* GaAlNP in P3m1: PBE a-axis lattice constant 3.544 Å, lattice constant c 5.857 Å
* AlNbCSi in R3m, no. 160, neutral point defect Si_Al, 28-atom simulation cell: vdW-DF-cx DOS within ~0.4 eV of E_F 0.281 states/eV per atom
* YRu2Si2 in I4/mmm, no. 139, neutral point defect Ru_i, 25-atom simulation cell: PBEsol DOS within ~0.4 eV of E_F 0.512 states/eV per atom
* SnGeSSe in P21/m, no. 11, two-dimensional crystal, 2-layer-thick film: PBE0@PBE computed direct band gap 1.961 eV
* PtCuSn2 in P-3m1, (10-10) surface, 7.0 Å film: LDA specific surface energy 1.13 J/m^2
* In3AsSb2 in P3m1, no. 156: PBE (remark: doubtful) DOS within ~0.2 eV of E_F 0.037 states/eV per atom
* (010) In4Sn surface in C2/m, no. 12, slab thickness = 7.1 Å: PBE DOS within ~0.2 eV of E_F 0.600 states/eV per atom
* Sc2Ge4TaNbO16 in C2: SevenNet-l3i5+D3(BJ) (machine-learned potential) arithmetic mean of the Voigt and Reuss shear moduli 73.03 GPa, isotropic Young's modulus in the Voigt–Reuss–Hill (VRH) scheme 196.4 GPa, largest normal-mode wavenumber at the simulation cell's Brillouin-zone center 786.8 cm-1, ΔE_mix vs. I-4 ScGe2NbO8 and I-4 ScGe2TaO8 -0.145 meV per atom, Poisson's ratio from the Hill-averaged bulk and shear moduli 0.344, longitudinal wave velocity of the polycrystalline aggregate 7.054 km s⁻¹